compound	space group	case	method	remark	result
TiCoGe₂(100) surface	#129	d_slab = 3.7 Å	optPBE-vdW	doubtful	density of states within about 0.2 eV of the Fermi energy 0.631 states/eV per atom
Na₃InSb₂	#14	-	r2SCAN	-	heat of formation -0.53 eV/atom